Simulation summary

Formula & Space group & Theory & Result \\
\hline
PbFePa2O8 & I-4 & r2SCAN & total DOS at the Fermi energy calculated with SOC 0.25 per eV per atom \\
tetragonal Nb$_5$W$_2$ & #139 & r2SCAN & total DOS at the Fermi energy calculated with SOC 0.99 per eV per atom; binding energy per atom relative to free atoms (SOC included) 6.72 eV/atom \\
tetragonal NiPt$_3$Rh$_4$ & #139 & r2SCAN & total DOS at the Fermi energy calculated with SOC 1.24 per eV per atom; binding energy per atom relative to free atoms (SOC included) 5.16 eV/atom \\
orthorhombic AuCa$_2$Sb & #38 & r²SCAN+rVV10 & total DOS at the Fermi energy calculated with SOC 0.30 per eV per atom \\